r²SCAN predicts that CaMgLa2O5 (Immm) (remark: doubtful) has a me* of 1.19 m_e.
PBEsol gives rhombohedral Lu6MoO12 (-3% uniaxial strain along [0001], other dimensions held) (remark: doubtful) a me* of 3.78 m_e.
MS0 predicts that CdInGaGeN4 (I-4) (-3% uniaxial strain along [100]) has a me* of 0.09 m_e.
PBEsol predicts that ordered Sn1.5GeSi0.5N4 (R3m) (+1% uniaxial strain along [1-100], other dimensions held) has a me* of 0.19 m_e.
rVV10 predicts that Ne (neon) (Im-3m) has a me* of 0.77 m_e. Measurements on Ne (solid, Fm-3m) find an electron mass of 0.5 m_e (from Wannier series of Xe impurity, impurity exciton spectra).
r²SCAN gives CdCr2GeO6 (R3) (on the lattice of CdCr2SnO6) a me* of 1.45 m_e.
HSE06 predicts that YIn3C3 (P63/mmc) has a me* of 0.12 m_e.
rev-vdW-DF2 gives SrClI (C2/m) a me* of 0.32 m_e.